Simulation summary

* La-Hg-Tl compound LaHg2Tl in Fm-3m: r2SCAN volume 26.8 Å³/atom
* cerium zinc nickel nitride Ce2ZnNiN in P4/mmm: rMS-RPBEl volume 18.3 Å³/atom
* titanium vanadium telluride Ti2VTe4 in P-1, under biaxial strain of +2.4% in the (001) plane: r2SCAN (remark: doubtful) volume 25.8 Å³/atom
* La-Ir-Cu-Ga compound La2Ir3CuGa4 in P-4m2: PBEsol volume 18.4 Å³/atom
* TiNbPb2As2 in P4mm: HSEsol volume 20.4 Å³/atom
* strontium magnesium lead nitride SrMg3PbN4 in P1, 46% unlike-species pairs, Cm ordering: PET-MAD-S 1.6+D3(BJ) (machine-learned potential) volume 14.6 Å³/atom
* Mn-Au-Ag compound MnAu2Ag6 in P-1: HSE06 volume 17.6 Å³/atom
* orthorhombic CuSrO2, +2% [010] uniaxial strain: HSE06 volume 14.1 Å³/atom